Computed values

## reactant complex of the gas-phase oxygen transfer Ru(CH3)Cp(CO) + N2O → RuO(CH3)Cp(CO) + N2, singlet spin state
ωB97X-D3(BJ) results
length of the N–O bond that is cleaved in the reaction: 1.19 Å
Mayer bond index of the N-O bond that the reaction cleaves: 1.45
Ru–O separation for the bond created by the reaction: 2.32 Å
Mayer bond order of the new Ru–O bond made by the reaction: 0.19